| Crystal | Symmetry | Theory | Remark | Result |
|---|---|---|---|---|
| BaAgSnSb | Cmcm | MACE-MPA-0 (machine-learned potential) | - | E$_{form}$ -0.54 eV per atom |
| CaReBr5Cl | P1 | rVV10 | not the ground state; doubtful | electron band mass 1.54 mₑ |